Task: estimate the r2SCAN+rVV10 result for a surface Al atom (bonded to 6 Ni and 2 Al, and to N of the adsorbate; 0.2 Å above the adsorbate-free surface's top heavy atom; one of 2 alike) beside intact adsorbed SiH(NMe2)3 on bare NiAl(110) (coverage 1.08 per nm²) (remark: at best metastable, as a reacted form is lower).
Answer: shortest Al-Ni bond distance 2.50 Å, maximum Al–Ni bond length 2.71 Å, shortest Al–Al bond length 2.87 Å, longest Al-Al bond distance 2.88 Å and bond length between surface Al and adsorbate N 2.28 Å